A Hf<sub>i</sub> (q = 0) center in Hf<sub>3</sub>Zr<sub>3</sub>NbN<sub>8</sub> (space group R-3m) (pure-element reservoirs, 30-atom supercell) was studied in SOGGA (remark: doubtful: it includes the strain energy of another functional's geometry), where its defect formation energy equals -4.0 eV.

Within r2SCAN+rVV10, a V<sub>Bi</sub> (q = 0) center in La<sub>3</sub>Sn<sub>4</sub>Bi (space group I4/mcm) (pure-element reservoirs, 32-atom supercell) (remark: doubtful: it includes the strain energy of another functional's geometry) is found to have a defect formation energy of 2.0 eV.

A V<sub>Se</sub> (q = 0) center (site 1 of 2) in WMo<sub>3</sub>Se<sub>2</sub>Te<sub>6</sub> (space group Cm) (pure-element reservoirs, 24-atom supercell) was studied in PET-OMat-S (machine-learned potential) (remark: doubtful: it includes the strain energy of another functional's geometry), where its defect formation energy equals 3.1 eV.

Within DFT (LDA), an Al<sub>Cd</sub> (q = 0) center in Cd<sub>4</sub>Al<sub>6</sub>O<sub>12</sub>S (space group I-43m) (pure-element reservoirs, 46-atom supercell) (remark: doubtful: it includes the strain energy of another functional's geometry) is found to have a defect formation energy of -1.7 eV.

A V<sub>Ti</sub> (q = 0) center (site 1 of 3) in HfTi<sub>3</sub>O<sub>8</sub> (space group Cm) (pure-element reservoirs, 36-atom supercell) was studied in DFT-PBEsol, where its defect formation energy equals 15.9 eV.

Within DFT-r2SCAN, a V<sub>F</sub> (q = 0) center (site 1 of 3) in CuZnF<sub>5</sub> (space group C2/c) (pure-element reservoirs, 28-atom supercell) (remark: not the ground state) is found to have a defect formation energy of 2.0 eV.

A neutral Ag vacancy (5-fold site) in La2Ag3InAl4 (space group P-4m2) (30-atom cell, from the pure elements) was studied in TM (remark: doubtful: it includes the strain energy of another functional's geometry), where its defect formation energy equals 0.8 eV.

Within SOGGA11, an Y<sub>Ga</sub> (q = 0) center in LaYGa<sub>2</sub> (space group P4/mmm) (pure-element reservoirs, 32-atom supercell) (remark: doubtful: it includes the strain energy of another functional's geometry) is found to have a defect formation energy of 1.9 eV.

Within SevenNet-l3i5 (machine-learned potential), a V<sub>Sn</sub> (q = 0) center (site 1 of 2) in CsKCdSn (space group Amm2) (pure-element reservoirs, 32-atom supercell) is found to have a defect formation energy of 0.9 eV.

A Ta<sub>Sc</sub> (q = 0) center in Ba<sub>3</sub>Sc<sub>2</sub>TaO<sub>9</sub> (space group P-3m1) (pure-element reservoirs, 30-atom supercell) was studied in DFT-PBEsol, where its defect formation energy equals -3.6 eV.

Within DFT-HSE06, a C<sub>i</sub> (q = 0) center in VCr<sub>3</sub> (space group Cmcm) (V-rich limit, 32-atom supercell) (remark: doubtful: it includes the strain energy of another functional's geometry) is found to have a defect formation energy of 0.4 eV.

Within DFT-r2SCAN, a Si<sub>Sn</sub> (q = 0) center in SnSi<sub>3</sub> (space group Pmmn) (Sn-rich limit, 32-atom supercell) is found to have a defect formation energy of -0.3 eV.

A neutral Y vacancy in CsRbY2Se4 (space group P-6m2) (32-atom cell, from the pure elements) was studied in DFT-PBEsol, where its defect formation energy equals 8.6 eV.

A Rh<sub>i</sub> (q = 0) center in Zr<sub>6</sub>RhSb<sub>2</sub> (space group P31m) (pure-element reservoirs, 27-atom supercell) was studied in DFT-HSE06 (remark: doubtful: it includes the strain energy of another functional's geometry), where its defect formation energy equals 1.1 eV.

A neutral Ta vacancy in Ti2TaNbC3 (space group R3m) (28-atom cell, from the pure elements) was studied in r2SCAN+SOC (remark: doubtful: it includes the strain energy of another functional's geometry), where its defect formation energy equals 5.9 eV.

A Ga<sub>Ni</sub> (q = 0) center (site 2 of 2) in Ni<sub>2</sub>GaS<sub>3</sub> (space group Cc) (pure-element reservoirs, 36-atom supercell) was studied in DFT-PBEsol, where its defect formation energy equals -0.4 eV.

A neutral Ru vacancy in CaRuFeSi2 (space group I-4m2) (25-atom cell, from the pure elements) was studied in PET-OMat-S (machine-learned potential), where its defect formation energy equals 2.1 eV.

Within DFT-HSE06, a N<sub>Si</sub> (q = 0) center in Ti<sub>2</sub>SiN (space group P6<sub>3</sub>/mmc) (pure-element reservoirs, 32-atom supercell) (remark: doubtful: it includes the strain energy of another functional's geometry) is found to have a defect formation energy of 1.2 eV.

Within r2SCAN+SOC, a V<sub>Sc</sub> (q = 0) center (site 1 of 3) in Sc<sub>2</sub>Rh<sub>3</sub>Ga (space group P-3m1) (pure-element reservoirs, 36-atom supercell) (remark: doubtful: it includes the strain energy of another functional's geometry) is found to have a defect formation energy of 3.7 eV.

Within PET-OMat-S+D3(BJ) (machine-learned potential), a Ge<sub>Sn</sub> (q = 0) center (site 2 of 2) in Sn<sub>2</sub>GeS<sub>3</sub>Se<sub>3</sub> (space group P3m1) (pure-element reservoirs, 36-atom supercell) is found to have a defect formation energy of 0.7 eV.

A V<sub>As</sub> (q = 0) center (site 2 of 7) in In<sub>7</sub>AlPAs<sub>7</sub> (space group Pmm2) (pure-element reservoirs, 32-atom supercell) was studied in DFT-r2SCAN (remark: doubtful: it includes the strain energy of another functional's geometry), where its defect formation energy equals 2.5 eV.

Within DFT-HSE06, a Sb<sub>In</sub> (q = 0) center (next to 3 P and 1 Sb) in In<sub>5</sub>AlP<sub>4</sub>Sb<sub>2</sub> (space group Pmm2) (pure-element reservoirs, 24-atom supercell) (remark: doubtful: it includes the strain energy of another functional's geometry) is found to have a defect formation energy of 2.2 eV.

Within DFT-r2SCAN, a V<sub>Ag</sub> (q = 0) center in Y<sub>3</sub>Pd<sub>3</sub>Ag<sub>2</sub> (space group P6<sub>3</sub>/mcm) (pure-element reservoirs, 32-atom supercell) is found to have a defect formation energy of 1.2 eV.

Within DFT (LDA), an Al<sub>Sb</sub> (q = 0) center (site 5 of 7) in In<sub>2</sub>Ga<sub>3</sub>Al<sub>2</sub>Sb<sub>7</sub> (space group Imm2) (pure-element reservoirs, 28-atom supercell) (remark: doubtful: it includes the strain energy of another functional's geometry) is found to have a defect formation energy of 1.6 eV.